Computed values

Calculations on the point defect Ga$_{Al}^{0}$ (site 2 of 5) in GaAl$_{5}$As$_{3}$Sb$_{3}$ (Cm) (24-atom host supercell, chemical potentials taken from the elemental phases) with DFT-r2SCAN (remark: doubtful) yield a formation enthalpy of 0.03 eV.